Calculated properties

With r²SCAN, we obtain for Sr2Ni5Zn12 (space group R-3m) a mean formation energy of a set of vacancies of 0.95 eV.